Formula  Space group  Method  Result
Ca₂Bi₂O₇  P3₁21  G₀W₀@r2SCAN (with r2SCAN's spin-orbit coupling added)  calculated min. direct gap (G0W0, incl. SOC) 2.02 eV; calculated difference between the direct and fundamental band gaps (G0W0+SOC) 0.00 eV
HfGe4O10  Pnnm  G₀W₀@r2SCAN (with r2SCAN's spin-orbit coupling added)  calculated min. direct gap (G0W0, incl. SOC) 5.55 eV; calculated difference between the direct and fundamental band gaps (G0W0+SOC) 0.00 eV
Zn₂AlAsSe₂  Imm2  G₀W₀@r2SCAN (with r2SCAN's spin-orbit coupling added)  calculated min. direct gap (G0W0, incl. SOC) 2.70 eV; calculated difference between the direct and fundamental band gaps (G0W0+SOC) 0.00 eV
La₃CdP₃Te  R3m  G₀W₀@r2SCAN (with r2SCAN's spin-orbit coupling added)  calculated min. direct gap (G0W0, incl. SOC) 0.98 eV; calculated difference between the direct and fundamental band gaps (G0W0+SOC) 0.65 eV
NaTaSe2  P-6m2  G₀W₀@r2SCAN (with r2SCAN's spin-orbit coupling added)  calculated min. direct gap (G0W0, incl. SOC) 1.45 eV; calculated difference between the direct and fundamental band gaps (G0W0+SOC) 0.67 eV
ZnAl₂SnSb₄  I4̄  G₀W₀@r2SCAN (with r2SCAN's spin-orbit coupling added)  calculated min. direct gap (G0W0, incl. SOC) 0.93 eV; calculated difference between the direct and fundamental band gaps (G0W0+SOC) 0.17 eV
LaBiO2S  I4mm  G₀W₀@r2SCAN (with r2SCAN's spin-orbit coupling added)  calculated min. direct gap (G0W0, incl. SOC) 2.65 eV; calculated difference between the direct and fundamental band gaps (G0W0+SOC) 0.03 eV
CaPbAlTaO₆  R3  G₀W₀@r2SCAN (with r2SCAN's spin-orbit coupling added)  calculated min. direct gap (G0W0, incl. SOC) 5.12 eV; calculated difference between the direct and fundamental band gaps (G0W0+SOC) 0.28 eV
cadmium silicon diphosphide chalcopyrite  -  G₀W₀@r2SCAN (with r2SCAN's spin-orbit coupling added)  calculated min. direct gap (G0W0, incl. SOC) 2.12 eV; calculated difference between the direct and fundamental band gaps (G0W0+SOC) 0.00 eV
alpha-sodium aluminum dioxide  -  G₀W₀@r2SCAN  calculated min. direct gap (G0W0, incl. SOC) 8.52 eV; calculated difference between the direct and fundamental band gaps (G0W0+SOC) 0.00 eV
SiTeS  P21/c  G₀W₀@r2SCAN (with r2SCAN's spin-orbit coupling added)  calculated min. direct gap (G0W0, incl. SOC) 3.40 eV; calculated difference between the direct and fundamental band gaps (G0W0+SOC) 0.08 eV
Cd2RuCl6  C2/m  G₀W₀@r2SCAN (with r2SCAN's spin-orbit coupling added)  calculated min. direct gap (G0W0, incl. SOC) 3.34 eV; calculated difference between the direct and fundamental band gaps (G0W0+SOC) 0.11 eV
RbAuO  I4/mmm  G₀W₀@r2SCAN (with r2SCAN's spin-orbit coupling added)  calculated min. direct gap (G0W0, incl. SOC) 3.40 eV; calculated difference between the direct and fundamental band gaps (G0W0+SOC) 0.10 eV
double perovskite Ca₂AlNbO₆  -  G₀W₀@r2SCAN (with r2SCAN's spin-orbit coupling added)  calculated min. direct gap (G0W0, incl. SOC) 5.77 eV; calculated difference between the direct and fundamental band gaps (G0W0+SOC) 0.06 eV
Na₂MgO₂  Ibam  G₀W₀@r2SCAN  calculated min. direct gap (G0W0, incl. SOC) 5.49 eV; calculated difference between the direct and fundamental band gaps (G0W0+SOC) 0.10 eV
Sn4TeBr6  R3  G₀W₀@r2SCAN (with r2SCAN's spin-orbit coupling added)  calculated min. direct gap (G0W0, incl. SOC) 2.70 eV; calculated difference between the direct and fundamental band gaps (G0W0+SOC) 0.03 eV
Zn2Be8Se7S3  P1  G₀W₀@r2SCAN (with r2SCAN's spin-orbit coupling added)  calculated min. direct gap (G0W0, incl. SOC) 4.27 eV; calculated difference between the direct and fundamental band gaps (G0W0+SOC) 0.08 eV
Ca₂CdS₃  P3̄m1  G₀W₀@r2SCAN (with r2SCAN's spin-orbit coupling added)  calculated min. direct gap (G0W0, incl. SOC) 4.41 eV; calculated difference between the direct and fundamental band gaps (G0W0+SOC) 0.18 eV
CdZnSeS  P222₁  G₀W₀@r2SCAN (with r2SCAN's spin-orbit coupling added)  calculated min. direct gap (G0W0, incl. SOC) 2.30 eV; calculated difference between the direct and fundamental band gaps (G0W0+SOC) 0.00 eV
thorium(IV) selenide (ThSe₂)  P3̄m1  G₀W₀@r2SCAN (with r2SCAN's spin-orbit coupling added)  calculated min. direct gap (G0W0, incl. SOC) 3.67 eV; calculated difference between the direct and fundamental band gaps (G0W0+SOC) 0.35 eV
aluminium monosulfide (AlS)  P6₃/mmc  G₀W₀@r2SCAN  calculated min. direct gap (G0W0, incl. SOC) 3.75 eV; calculated difference between the direct and fundamental band gaps (G0W0+SOC) 0.97 eV
CdSeS  Pmn2₁  G₀W₀@r2SCAN (with r2SCAN's spin-orbit coupling added)  calculated min. direct gap (G0W0, incl. SOC) 1.76 eV; calculated difference between the direct and fundamental band gaps (G0W0+SOC) 0.33 eV
Li₃TlCd₆In₂Te₄Se₈  P4̄  G₀W₀@r2SCAN (with r2SCAN's spin-orbit coupling added)  calculated min. direct gap (G0W0, incl. SOC) 1.59 eV; calculated difference between the direct and fundamental band gaps (G0W0+SOC) 0.00 eV
LaYGe2O7  Imma  G₀W₀@r2SCAN (with r2SCAN's spin-orbit coupling added)  calculated min. direct gap (G0W0, incl. SOC) 5.32 eV; calculated difference between the direct and fundamental band gaps (G0W0+SOC) 0.23 eV
NaMgSb  P4/nmm  G₀W₀@r2SCAN (with r2SCAN's spin-orbit coupling added)  calculated min. direct gap (G0W0, incl. SOC) 2.01 eV; calculated difference between the direct and fundamental band gaps (G0W0+SOC) 0.13 eV
BaGa₂Te₄  I422  G₀W₀@r2SCAN (with r2SCAN's spin-orbit coupling added)  calculated min. direct gap (G0W0, incl. SOC) 1.89 eV; calculated difference between the direct and fundamental band gaps (G0W0+SOC) 0.61 eV
CsRb2VSe3S  Pnma  G₀W₀@r2SCAN (with r2SCAN's spin-orbit coupling added)  calculated min. direct gap (G0W0, incl. SOC) 2.85 eV
Bi₂SeS₂  Pnma  G₀W₀@r2SCAN (with r2SCAN's spin-orbit coupling added)  calculated min. direct gap (G0W0, incl. SOC) 1.25 eV; calculated difference between the direct and fundamental band gaps (G0W0+SOC) 0.00 eV
MgBeTe2  I-42d  G₀W₀@r2SCAN (with r2SCAN's spin-orbit coupling added)  calculated min. direct gap (G0W0, incl. SOC) 3.31 eV; calculated difference between the direct and fundamental band gaps (G0W0+SOC) 0.00 eV
Ba₂Mg₂As₂S  R3̄m  G₀W₀@r2SCAN (with r2SCAN's spin-orbit coupling added)  calculated min. direct gap (G0W0, incl. SOC) 2.75 eV; calculated difference between the direct and fundamental band gaps (G0W0+SOC) 0.57 eV
cubic double perovskite strontium aluminum tantalate  -  G₀W₀@r2SCAN (with r2SCAN's spin-orbit coupling added)  calculated min. direct gap (G0W0, incl. SOC) 5.87 eV; calculated difference between the direct and fundamental band gaps (G0W0+SOC) 0.00 eV
RbAg₂VSe₃S  C2  G₀W₀@r2SCAN (with r2SCAN's spin-orbit coupling added)  calculated min. direct gap (G0W0, incl. SOC) 1.84 eV; calculated difference between the direct and fundamental band gaps (G0W0+SOC) 0.20 eV